[rSCAN] Y2ScAlO6 (space group R-3): ΔEf = -3.75 eV atom⁻¹
[PET-MAD-S 1.6 (machine-learned potential)] rock-salt SnTe: longitudinal sound speed in the polycrystalline material = 3.210 km/s, polycrystalline transverse sound velocity = 1.788 km/s, elastic-constant Debye temperature TD = 185.7 K; vs measured: longitudinal speed of sound = 3250 m/s (ultrasonic pulse echo), transverse speed of sound = 1838 m/s, Debye temperature = 150 K (rock salt, 300 K)